Computed values

Zr2AuGa2 in P4/mbm by r2SCAN -> imaginary dielectric function ε2 (interband only) at 0.5 eV 29, imaginary dielectric function ε2 (interband only) at 0.75 eV 33, imaginary dielectric function ε2 (interband only) at 1 eV 25, imaginary dielectric function ε2 (interband only) at 1.25 eV 25, imaginary dielectric function ε2 (interband only) at 1.5 eV 23, imaginary dielectric function ε2 (interband only) at 2 eV 21